First-principles data

CCSD(T)//ωB97X-D3(BJ) run on gas-phase dissociative electron attachment e⁻ + MgCl(NHtBu) → Mg(NHtBu) + Cl⁻ (remark: not checked against measurements) finished: thermochemical threshold energy at 0 K = 1.37 eV
ωB97M-V//ωB97X-D3(BJ) run on gas-phase dissociative ionization e⁻ + NbF4(OiPr) → NbF4 + OiPr⁺ (rearranged) + 2 e⁻ (remark: not checked against measurements) finished: thermochemical threshold energy at 0 K = 9.52 eV
CCSD(T)//ωB97X-D3(BJ) run on gas-phase ion-pair formation e⁻ + TiCp(OH)2 → TiCp(OH)⁺ + OH⁻ + e⁻ (remark: not checked against measurements) finished: thermochemical threshold energy at 0 K = 9.33 eV
CCSD(T)//ωB97X-D3(BJ) run on dissociative (e,2e) ionization of gas-phase Ni(C2H4)(CO)2 to C2H4⁺ and neutral Ni(CO)2 (remark: not checked against measurements; some of this molecule's thresholds have a large triples correction) finished: thermochemical threshold energy at 0 K = 11.96 eV
CCSD(T)//ωB97X-D3(BJ) run on the gas-phase dissociative electron attachment e⁻ + HfCl4(PH3) → HfCl3(PH3)⁻ + Cl (remark: not checked against measurements; a ground state's spin is unsure) finished: thermochemical threshold energy at 0 K = 4.06 eV
B2GP-PLYP-D3(BJ)//ωB97X-D3(BJ) run on the gas-phase dissociative electron attachment e⁻ + Cu(OH)(iPr-amd) → Cu(OH) + iPr-amd⁻, iPr-amd: N,N'-diisopropylacetamidinato (remark: not checked against measurements) finished: thermochemical threshold energy at 0 K = 0.37 eV
B2GP-PLYP-D3(BJ)//ωB97X-D3(BJ) run on the gas-phase ion-pair formation e⁻ + YH(OiPr)2 → Y(OiPr)2⁺ + H⁻ + e⁻ (remark: not checked against measurements) finished: thermochemical threshold energy at 0 K = 7.62 eV
CCSD(T)//ωB97X-D3(BJ) run on the gas-phase dissociative ionization e⁻ + MoCp(OH)2 → MoCp(OH)⁺ + OH + 2 e⁻ (remark: not checked against measurements; a ground state's spin is unsure) finished: thermochemical threshold energy at 0 K = 9.92 eV
CCSD(T)//ωB97X-D3(BJ) run on gas-phase dissociative ionization e⁻ + GeMe3(iPr) → GeMe2(iPr)⁺ + CH3 + 2 e⁻ (remark: not checked against measurements) finished: thermochemical threshold energy at 0 K = 9.70 eV
r²SCAN-D4//ωB97X-D3(BJ) run on the gas-phase dissociative electron attachment e⁻ + Fe(CO)(NO)2 → Fe(NO)2⁻ + CO (remark: not checked against measurements) finished: thermochemical threshold energy at 0 K = 0.04 eV
B2GP-PLYP-D3(BJ)//ωB97X-D3(BJ) run on gas-phase dissociative electron attachment e⁻ + InCl2(iPr-amd) → InCl(iPr-amd)⁻ + Cl, iPr-amd: N,N'-diisopropylacetamidinato (remark: not checked against measurements) finished: thermochemical threshold energy at 0 K = 1.83 eV
CCSD(T)//ωB97X-D3(BJ) run on gas-phase dissociative ionization e⁻ + AuMe(PF3) → Au(PF3)⁺ + CH3 + 2 e⁻ (remark: not checked against measurements) finished: thermochemical threshold energy at 0 K = 10.55 eV
B2GP-PLYP-D3(BJ)//ωB97X-D3(BJ) run on gas-phase dissociative electron attachment e⁻ + Sn(hmds)(OH) → Sn(OH)⁻ + hmds, hmds: bis(trimethylsilyl)amido (remark: not checked against measurements) finished: thermochemical threshold energy at 0 K = 2.92 eV
CCSD(T)//ωB97X-D3(BJ) run on the gas-phase dissociative electron attachment e⁻ + WF4Cl2 → WF4Cl + Cl⁻ (remark: not checked against measurements; some of this molecule's thresholds have a large triples correction) finished: thermochemical threshold energy at 0 K = -0.66 eV
CCSD(T)//ωB97X-D3(BJ) run on gas-phase dissociative ionization e⁻ + SnCl2(SMe2) → SnCl(SMe2)⁺ + Cl + 2 e⁻ (remark: not checked against measurements) finished: thermochemical threshold energy at 0 K = 10.21 eV
CCSD(T)//ωB97X-D3(BJ) run on Br atom elimination from MoCl4Br upon gas-phase electron capture to leave the MoCl4⁻ anion (remark: not checked against measurements; some of this molecule's thresholds have a large triples correction) finished: thermochemical threshold energy at 0 K = -1.56 eV
PBE0-D3(BJ)//ωB97X-D3(BJ) run on gas-phase dissociative ionization e⁻ + Pt(CO)2(NCMe) → Pt(CO)(NCMe) + CO⁺ + 2 e⁻, NCMe: acetonitrile (remark: not checked against measurements) finished: thermochemical threshold energy at 0 K = 14.86 eV
CCSD(T)//ωB97X-D3(BJ) run on gas-phase dissociative ionization e⁻ + Nb(vinyl)F4 → Nb(vinyl)F3⁺ (rearranged) + F + 2 e⁻ (remark: not checked against measurements) finished: thermochemical threshold energy at 0 K = 12.80 eV
r²SCAN-D4//ωB97X-D3(BJ) run on gas-phase ion-pair formation e⁻ + Ti(NMe2)3(SMe) → Ti(NMe2)2(SMe)⁻ + NMe2⁺ (rearranged) + e⁻ (remark: not checked against measurements) finished: thermochemical threshold energy at 0 K = 8.89 eV
r²SCAN-D4//ωB97X-D3(BJ) run on gas-phase dissociative ionization e⁻ + Hdmamp → CH3C(CH2)(CH3)OH + NMe2⁺ (rearranged) + 2 e⁻, parent molecule: 1-dimethylamino-2-methyl-2-propanol finished: thermochemical threshold energy at 0 K = 8.94 eV
PBE0-D3(BJ)//ωB97X-D3(BJ) run on gas-phase dissociative ionization e⁻ + TaCl3(OiPr)2 → TaCl2(OiPr)2⁺ + Cl + 2 e⁻ (remark: not checked against measurements) finished: thermochemical threshold energy at 0 K = 9.64 eV
PBE0-D3(BJ)//ωB97X-D3(BJ) run on gas-phase dissociative ionization e⁻ + Co(CO)(NO)(py) → Co(NO)(py)⁺ (rearranged) + CO + 2 e⁻, py: pyridine (remark: not checked against measurements; a ground state's spin is unsure) finished: thermochemical threshold energy at 0 K = 7.21 eV
PBE0-D3(BJ)//ωB97X-D3(BJ) run on gas-phase dissociative electron attachment e⁻ + AsMe2(OiPr) → AsMe2⁻ + OiPr (remark: not checked against measurements) finished: thermochemical threshold energy at 0 K = 2.40 eV
PBE0-D3(BJ)//ωB97X-D3(BJ) run on the gas-phase dissociative electron attachment e⁻ + SbCl2(OtBu) → SbCl(OtBu)⁻ + Cl (remark: not checked against measurements) finished: thermochemical threshold energy at 0 K = 2.03 eV